Calculated properties

Crystal, Symmetry, System, Functional, Remark, Result
Mg-Ir-Pt-Al compound Mg4IrPtAl2, "P-6m2, #187", -, DFT-HSE06, -, "near-Fermi-level density of states (DOS, window half-width ≈ 0.2 eV) 0.334 states/eV per atom"
tantalum niobium nitride TaNb2N3, "Immm, #71", at a pressure of 6 GPa, DFT-r2SCAN, -, "near-Fermi-level density of states (DOS, window half-width ≈ 0.2 eV) 0.432 states/eV per atom"
ZrWS3Se, "Pm, #6", +1.5% strain applied along the [001] axis, TM, -, "near-Fermi-level density of states (DOS, window half-width ≈ 0.2 eV) 0.579 states/eV per atom"
hafnium nickel antimonide HfNi6Sb, "P4/mmm, #123", -, N12, -, "near-Fermi-level density of states (DOS, window half-width ≈ 0.2 eV) 0.468 states/eV per atom"
Ta-Rh-Ni compound TaRhNi4, "F-43m, #216", under biaxial strain of +2% in the (111) plane, DFT-PBEsol, -, "near-Fermi-level density of states (DOS, window half-width ≈ 0.2 eV) 1.149 states/eV per atom; energy difference ΔE with respect to the unstrained lattice 12.89 meV atom⁻¹; mean in-plane stress σ∥ (positive = tensile) 8.338 GPa"
ordered Ti2In0.5Ga0.5, "C2/m, #12", -, BLYP, "doubtful: the average over energy may be far from the value at the Fermi level itself, and can even change the other way", "near-Fermi-level density of states (DOS, window half-width ≈ 0.2 eV) 0.895 states/eV per atom"
molybdenum rhenium gallium carbide MoReGaC, "P-3m1, #164", fixed MoMnGaC cell, DFT-r2SCAN, -, "near-Fermi-level density of states (DOS, window half-width ≈ 0.2 eV) 0.718 states/eV per atom"
In2SbAl2P5, "I-4m2, #119", fixed In2GaAl2P5 cell, DFT-PBEsol, -, "near-Fermi-level density of states (DOS, window half-width ≈ 0.2 eV) 0.281 states/eV per atom"
Ga4NAs2Sb, "R3m, #160", fixed In4NAs2Sb cell, MS-PBEl, -, "near-Fermi-level density of states (DOS, window half-width ≈ 0.2 eV) 0.133 states/eV per atom"
Mn5CuGe2, Amm2, -2% uniaxial strain along [010], DFT-HSE06, -, "near-Fermi-level density of states (DOS, window half-width ≈ 0.2 eV) 0.378 states/eV per atom; spin polarization near the Fermi level -43.61 %; largest atomic spin magnetic moment 4.062 μB"
Hf3Pt, Pm-3n, -, DFT-PBEsol, -, "near-Fermi-level density of states (DOS, window half-width ≈ 0.2 eV) 1.102 states/eV per atom"
CdZn2STe2, "C222, #21", under biaxial strain of -1% in the (001) plane, DFT-PBEsol, -, "near-Fermi-level density of states (DOS, window half-width ≈ 0.2 eV) 0.018 states/eV per atom; energy difference ΔE with respect to the unstrained lattice 1.242 meV atom⁻¹; mean in-plane stress σ∥ (positive = tensile) -0.842 GPa"
Cu2HgGeSe3Te, "Cm, #8", +1.2% strain applied along the [010] axis, DFT-PBEsol, -, "near-Fermi-level density of states (DOS, window half-width ≈ 0.2 eV) 0.073 states/eV per atom; energy difference ΔE with respect to the unstrained lattice 0.642 meV atom⁻¹; uniaxial stress (tension positive) 0.694 GPa"
strontium calcium thallium arsenide Sr2CaTl2As4, "C2/m, #12", -, TASK, -, "near-Fermi-level density of states (DOS, window half-width ≈ 0.2 eV) 0.059 states/eV per atom"
Zr-Nb-Co compound ZrNb3Co, "R3m, #160", -, WC, -, "near-Fermi-level density of states (DOS, window half-width ≈ 0.2 eV) 1.003 states/eV per atom"
theta-Ni2Si, -, -, DFT-PBEsol, -, "near-Fermi-level density of states (DOS, window half-width ≈ 0.2 eV) 0.552 states/eV per atom"